Simulation summary

At the diffusion Monte Carlo on cohesion (with LDA's fixed nodes) level, Ba3B2Se6 (R-3c) shows a cohesive energy by diffusion Monte Carlo of 4.45 eV per atom.
According to diffusion Monte Carlo on cohesion (with LDA's fixed nodes), SiI4 (I-42m) has a cohesive energy by diffusion Monte Carlo of 2.46 eV per atom. As measured, SiI4 (Pa-3) has a cohesive energy of 2.18 eV per atom (heats of formation).
According to diffusion Monte Carlo on cohesion (with LDA's fixed nodes), F2 O1 Si1 (Ama2) has a cohesive energy by diffusion Monte Carlo of 5.65 eV per atom.
According to diffusion Monte Carlo on cohesion (with LDA's fixed nodes), B1 N1 (P6_3/mmc) has a cohesive energy by diffusion Monte Carlo of 6.80 eV per atom. As measured, it has a cohesive energy of 6.6 eV per atom (hexagonal).
At the diffusion Monte Carlo on cohesion (with LDA's fixed nodes) level, Be4 Li1 N3 (R-3m) shows a cohesive energy by diffusion Monte Carlo of 4.85 eV per atom.
At the diffusion Monte Carlo on cohesion (with LDA's fixed nodes) level, As1 F6 Li1 (R-3) shows a cohesive energy by diffusion Monte Carlo of 3.86 eV per atom.
According to diffusion Monte Carlo on cohesion (with LDA's fixed nodes), Al1 C1 O1 Sc1 (P6_3mc) has a cohesive energy by diffusion Monte Carlo of 6.36 eV per atom.
According to diffusion Monte Carlo on cohesion (with LDA's fixed nodes), F6 O11 P4 Zr2 (P2_1/m) has a cohesive energy by diffusion Monte Carlo of 5.72 eV per atom.
According to diffusion Monte Carlo on cohesion (with LDA's fixed nodes), Ba1 Cd1 F1 P1 (P4/nmm) has a cohesive energy by diffusion Monte Carlo of 3.75 eV per atom.
At the diffusion Monte Carlo on cohesion (with LDA's fixed nodes) level, Br2 Ca1 O6 (Fdd2) shows a cohesive energy by diffusion Monte Carlo of 2.94 eV per atom.
According to diffusion Monte Carlo on cohesion (with LDA's fixed nodes), B12 Be1 N2 (R-3m) has a cohesive energy by diffusion Monte Carlo of 6.19 eV per atom.
According to diffusion Monte Carlo on cohesion (with LDA's fixed nodes), sellaite (MgF2) has a cohesive energy by diffusion Monte Carlo of 4.98 eV per atom. Experiment gives it a cohesive energy of 4.91 eV per atom (heats of formation).
At the diffusion Monte Carlo on cohesion (with LDA's fixed nodes) level, Mg5Te4S (I-4m2) shows a cohesive energy by diffusion Monte Carlo of 3.26 eV per atom.
At the diffusion Monte Carlo on cohesion (with LDA's fixed nodes) level, B2 C5 Li1 N1 (Pnma) shows a cohesive energy by diffusion Monte Carlo of 6.64 eV per atom.
According to diffusion Monte Carlo on cohesion (with LDA's fixed nodes), As1 B1 O3 (R3) has a cohesive energy by diffusion Monte Carlo of 5.29 eV per atom.
At the diffusion Monte Carlo on cohesion (with LDA's fixed nodes) level, cubic CaF2 shows a cohesive energy by diffusion Monte Carlo of 5.45 eV per atom. As measured, CaF2 (Fm-3m) has a cohesive energy of 5.36 eV per atom (heats of formation).
According to diffusion Monte Carlo on cohesion (with LDA's fixed nodes), Mg1 O6 Sb2 (P4_2/mnm) has a cohesive energy by diffusion Monte Carlo of 4.71 eV per atom.
According to diffusion Monte Carlo on cohesion (with LDA's fixed nodes), B2 Mg1 O4 (C2/c) has a cohesive energy by diffusion Monte Carlo of 6.31 eV per atom.
According to diffusion Monte Carlo on cohesion (with LDA's fixed nodes), C1 Cs4 I3 N1 (Cm) has a cohesive energy by diffusion Monte Carlo of 3.55 eV per atom.
According to diffusion Monte Carlo on cohesion (with LDA's fixed nodes), C2 Cs2 (P-62m) has a cohesive energy by diffusion Monte Carlo of 4.05 eV per atom.
At the diffusion Monte Carlo on cohesion (with LDA's fixed nodes) level, Be6SiC4 (R3m) shows a cohesive energy by diffusion Monte Carlo of 5.20 eV per atom.
According to diffusion Monte Carlo on cohesion (with LDA's fixed nodes), Cs3SiH3I2 (P3m1) has a cohesive energy by diffusion Monte Carlo of 2.80 eV per atom.
At the diffusion Monte Carlo on cohesion (with LDA's fixed nodes) level, C5 N4 (R3c) shows a cohesive energy by diffusion Monte Carlo of 5.67 eV per atom.
According to diffusion Monte Carlo on cohesion (with LDA's fixed nodes), K1 Mg1 P1 (P4/nmm) has a cohesive energy by diffusion Monte Carlo of 2.75 eV per atom.
At the diffusion Monte Carlo on cohesion (with LDA's fixed nodes) level, F6 Mg1 Si1 (R-3) shows a cohesive energy by diffusion Monte Carlo of 5.11 eV per atom.
According to diffusion Monte Carlo on cohesion (with LDA's fixed nodes), N2 O1 Si2 (Cmc2_1) has a cohesive energy by diffusion Monte Carlo of 6.23 eV per atom.
According to diffusion Monte Carlo on cohesion (with LDA's fixed nodes), Ba2 Cs3 I13 Mg3 (P6_3/m) has a cohesive energy by diffusion Monte Carlo of 3.04 eV per atom.
According to diffusion Monte Carlo on cohesion (with LDA's fixed nodes), F2 N1 P1 (Cmc2_1) has a cohesive energy by diffusion Monte Carlo of 4.39 eV per atom.
According to diffusion Monte Carlo on cohesion (with LDA's fixed nodes), SbSiTe3 (R-3) has a cohesive energy by diffusion Monte Carlo of 3.02 eV per atom.
At the diffusion Monte Carlo on cohesion (with LDA's fixed nodes) level, Bi3O2SeSCl (I4mm) shows a cohesive energy by diffusion Monte Carlo of 3.34 eV per atom.
According to diffusion Monte Carlo on cohesion (with LDA's fixed nodes), Al2 C3 N6 (R-3c) has a cohesive energy by diffusion Monte Carlo of 5.84 eV per atom.
At the diffusion Monte Carlo on cohesion (with LDA's fixed nodes) level, Al2 B2 Ba1 O7 (R32) shows a cohesive energy by diffusion Monte Carlo of 6.44 eV per atom.